Simulation summary

TASK predicts that PdRb₂O₂ in Immm, no. 71 has a calculated excess of the least direct gap over the band gap in TASK of 0.18 eV.